DFT results

the gas-phase reaction Ga(CH₃O)₂(CH₃) + CH₃OH → Ga(CH₃O)₃ + CH₄ was studied in PBE0-D3(BJ)//ωB97X-D3(BJ), where its 298 K reaction enthalpy equals -45.7 kJ mol⁻¹.
Within PBE0-D3(BJ)//ωB97X-D3(BJ), the gas-phase protolysis WOF4 + HN(CH3)2 → WO(N(CH3)2)F3 + HF (remark: the same calculation in ωB97M-V missed its lab check on transition metals' reaction enthalpies) is found to have a 298 K reaction enthalpy of 18.8 kJ mol⁻¹.